Formula; System; Functional; Remark; Result
non-crystalline As2Se3; one N2 molecule, single-cell bottleneck, center-to-nearest-atom distance 2.44 Å in the pristine glass, closest approach 2.86 Å between N and Se; rev-vdW-DF2 on r²SCAN+rVV10 geometries; "not checked against measurements; a learned potential made the glass; the top is approximate, as no saddle converged"; "permeation energy barrier ΔE_perm (top of the easiest pathway through the glass, with the free gas as zero) 0.63 eV; diffusion energy barrier ΔE_diff (top of the easiest pathway through the glass, with the lowest-energy site as zero) 0.79 eV"
BSG dielectric containing four boron atoms per 15 silicon atoms (represented by Si30B8O72); one triplet O2 molecule, at one cell's bottleneck, in a ring of 7 Si, 3 B and 10 O atoms, centred 2.49 Å from the nearest atom of the undisturbed glass, closest contact O to O 2.65 Å; rev-vdW-DF2 on r²SCAN+rVV10 geometries; "not checked against measurements; the glass is a bond-switching model; the search can miss sites where the gas takes an electron or reacts"; "permeation energy barrier ΔE_perm (top of the easiest pathway through the glass, with the free gas as zero) 0.29 eV; diffusion energy barrier ΔE_diff (top of the easiest pathway through the glass, with the lowest-energy site as zero) 0.57 eV"
non-crystalline Y2Si2O7; one Ne atom, at one cell's bottleneck, in a ring of 3 Y, 2 Si and 5 O atoms, centred 1.42 Å from the nearest atom of the undisturbed glass, closest contact Ne to O 2.32 Å; r²SCAN+rVV10; "not checked against measurements; a learned potential made the glass; bonds of the glass change"; "permeation energy barrier ΔE_perm (top of the easiest pathway through the glass, with the free gas as zero) 1.32 eV; diffusion energy barrier ΔE_diff (top of the easiest pathway through the glass, with the lowest-energy site as zero) 1.33 eV; permeation-barrier zero-point correction ΔE_ZPE 0.04 eV"
non-crystalline Hf2Si2O5N2; one N2 molecule; r²SCAN on r²SCAN+rVV10 geometries; "not checked against measurements; a learned potential made the glass; for the intact gas, which may also react with the glass; in some cells the barrier is only a lower bound for its path, or the gas is partly an ion, which semilocal DFT favours"; "gas permeation barrier, taken as the maximum insertion energy along the easiest path through the glass with respect to the free gas (median of 5 supercells) 3.00 eV; activation energy for diffusion, from the most stable site to the top of the easiest path through the glass (median of 5 cells) 2.66 eV"
non-crystalline La2Si2O7; one H2O molecule, at one cell's bottleneck, in a ring of 3 La, 1 Si and 4 O atoms, centred 1.66 Å from the nearest atom of the undisturbed glass, closest contact H to O 1.40 Å; r²SCAN+rVV10; "not checked against measurements; a learned potential made the glass; bonds of the glass change; for the intact gas, which may also react with the glass"; "permeation energy barrier ΔE_perm (top of the easiest pathway through the glass, with the free gas as zero) 0.71 eV; permeation-barrier zero-point correction ΔE_ZPE 0.11 eV"
amorphous GeO2; one H2O molecule, at one cell's bottleneck, in a ring of 11 Ge and 11 O atoms, centred 2.18 Å from the nearest atom of the undisturbed glass, closest contact H to O 1.89 Å; r²SCAN+rVV10; "not checked against measurements; a learned potential made the glass"; "permeation energy barrier ΔE_perm (top of the easiest pathway through the glass, with the free gas as zero) -0.24 eV; diffusion energy barrier ΔE_diff (top of the easiest pathway through the glass, with the lowest-energy site as zero) 0.69 eV; permeation-barrier zero-point correction ΔE_ZPE 0.11 eV"
non-crystalline HfAl2O5; one Ar atom, at one cell's bottleneck, in a ring of 4 Al, 1 Hf and 5 O atoms, centred 0.97 Å from the nearest atom of the undisturbed glass, closest contact Ar to Al 2.41 Å; rev-vdW-DF2 on r²SCAN+rVV10 geometries; "not checked against measurements; a learned potential made the glass; bonds of the glass change; a lower path may be missing"; "permeation energy barrier ΔE_perm (top of the easiest pathway through the glass, with the free gas as zero) 5.33 eV; diffusion energy barrier ΔE_diff (top of the easiest pathway through the glass, with the lowest-energy site as zero) 3.95 eV"
non-crystalline GeS2; one H2O molecule, single-cell bottleneck, center-to-nearest-atom distance 2.45 Å in the pristine glass, closest approach 2.22 Å between H and S; rev-vdW-DF2 on r²SCAN+rVV10 geometries; "not checked against measurements; a learned potential made the glass"; "permeation energy barrier ΔE_perm (top of the easiest pathway through the glass, with the free gas as zero) -0.01 eV; diffusion energy barrier ΔE_diff (top of the easiest pathway through the glass, with the lowest-energy site as zero) 0.50 eV"
non-crystalline LaAlO3; one Ar atom, at one cell's bottleneck, in a ring of 3 Al, 2 La and 5 O atoms, centred 1.95 Å from the nearest atom of the undisturbed glass, closest contact Ar to O 2.56 Å; r²SCAN on r²SCAN+rVV10 geometries; "not checked against measurements; a learned potential made the glass; bonds of the glass change"; "permeation energy barrier ΔE_perm (top of the easiest pathway through the glass, with the free gas as zero) 3.17 eV; diffusion energy barrier ΔE_diff (top of the easiest pathway through the glass, with the lowest-energy site as zero) 2.05 eV"
non-crystalline TiSi2O6; one Kr atom, at one cell's bottleneck, in a ring of 2 Ti, 4 Si and 6 O atoms, centred 2.2 Å from the nearest atom of the undisturbed glass, closest contact Kr to O 2.73 Å; PBE0-D3(BJ) on r²SCAN+rVV10 geometries; "not checked against measurements; a learned potential made the glass; bonds of the glass change"; "permeation energy barrier ΔE_perm (top of the easiest pathway through the glass, with the free gas as zero) 1.92 eV; diffusion energy barrier ΔE_diff (top of the easiest pathway through the glass, with the lowest-energy site as zero) 2.20 eV"
amorphous SiO2 structure of typical density obtained via bond-switching moves; one Cl2 molecule, at one cell's bottleneck, in a ring of 8 Si and 8 O atoms, centred 2.08 Å from the nearest atom of the undisturbed glass, closest contact Cl to O 2.68 Å; rev-vdW-DF2 on r²SCAN+rVV10 geometries; "not checked against measurements; the glass is a bond-switching model"; "permeation energy barrier ΔE_perm (top of the easiest pathway through the glass, with the free gas as zero) 1.61 eV; diffusion energy barrier ΔE_diff (top of the easiest pathway through the glass, with the lowest-energy site as zero) 2.01 eV"
amorphous GeSe; one Ar atom, at one cell's bottleneck, in a ring of 8 Ge and 5 Se atoms, centred 1.97 Å from the nearest atom of the undisturbed glass, closest contact Ar to Se 2.93 Å; PBE0-D3(BJ) on r²SCAN+rVV10 geometries; "not checked against measurements; a learned potential made the glass; the top is approximate, as no saddle converged"; "permeation energy barrier ΔE_perm (top of the easiest pathway through the glass, with the free gas as zero) 1.50 eV; diffusion energy barrier ΔE_diff (top of the easiest pathway through the glass, with the lowest-energy site as zero) 1.69 eV"
a-SiOₓ (x = 1.75, Si40O70 model); one He atom, at one cell's bottleneck, in a ring of 7 Si and 6 O atoms, centred 2.45 Å from the nearest atom of the undisturbed glass, closest contact He to O 2.52 Å; r²SCAN+rVV10; "not checked against measurements; the glass is a bond-switching model"; "permeation energy barrier ΔE_perm (top of the easiest pathway through the glass, with the free gas as zero) 0.06 eV; diffusion energy barrier ΔE_diff (top of the easiest pathway through the glass, with the lowest-energy site as zero) 0.10 eV; permeation-barrier zero-point correction ΔE_ZPE 0.03 eV"
non-crystalline MgSiO3; one He atom, at one cell's bottleneck, in a ring of 2 Mg, 3 Si and 5 O atoms, centred 1.82 Å from the nearest atom of the undisturbed glass, closest contact He to Mg 1.88 Å; PBE0-D3(BJ) on r²SCAN+rVV10 geometries; "not checked against measurements; a learned potential made the glass"; "permeation energy barrier ΔE_perm (top of the easiest pathway through the glass, with the free gas as zero) 0.75 eV; diffusion energy barrier ΔE_diff (top of the easiest pathway through the glass, with the lowest-energy site as zero) 0.78 eV"